Calculations on the gas-phase dissociative ionization e⁻ + SiMe(OH)2 → SiMe(OH) + OH⁺ + 2 e⁻ with B2GP-PLYP-D3(BJ)//ωB97X-D3(BJ) (remark: not checked against measurements) yield a thermochemical reaction threshold ΔE(0 K) of 16.88 eV.

Calculations on an isolated pair of neutral Sb and W atoms (lowest electronic state found, classical scattering by the repulsive part of the potential, by centre-of-mass energy) with scalar-relativistic LDA (remark: not checked against measurements) yield a transport cross section at 100 eV of 5.58 Å², a transport cross section at 300 eV of 3.62 Å², a transport cross section at 1000 eV of 2.08 Å² and a transport cross section at 3000 eV of 1.17 Å².